| Crystal | Space group | System | Method | Remark | E_form [eV] |
|---|---|---|---|---|---|
| CaLaNi₄In₂ | Pmm2, #25 | neutral La-on-In antisite defect (site 1 of 2), pure-element reservoirs, 32-atom supercell | r2SCAN | - | 1.09 |
| GeSi₃C₃Sn | P3m1, #156 | neutral native Ge interstitial, pure-element reservoirs, 48-atom supercell | r2SCAN | doubtful: the cells may differ in a second way, such as a distortion that only some of them made, so their differences needn't come from the stated change | 1.59 |
| CrIr₅ | Amm2, #38 | neutral Cr-on-Ir antisite defect (site 1 of 5), chromium-rich, 36 atoms/cell | PET-OMat-S (machine-learned potential) | - | -0.80 |
| PbSnSeTe | Pmm2, #25 | neutral Sn vacancy (next to 4 Se and 2 Te), pure-element reservoirs, 32-atom supercell | vdW-DF3-opt2 | doubtful: it includes the strain energy of another functional's geometry | 1.52 |
| ScZrIrAg | F-43m, #216 | neutral Zr vacancy, pure-element reservoirs, 32-atom supercell | MS-PBEl | doubtful: it includes the strain energy of another functional's geometry | 1.58 |
| CaNiSb₂ | P4/nmm, #129 | neutral Ca vacancy, pure-element reservoirs, 32-atom supercell | r2SCAN | - | 3.35 |
| ordered CdS₀.₃₇₅Se₀.₆₂₅ | P3m1, #156 | neutral S vacancy (site 3 of 3), pure-element reservoirs, 48-atom supercell | PET-OMAD-S+D3(BJ) (machine-learned potential) | - | 2.78 |
| Ca₂Ag | I4/mcm, #140 | neutral Ca vacancy, silver-rich, 24 atoms/cell | MACE-MPA-0 (machine-learned potential) | - | 0.89 |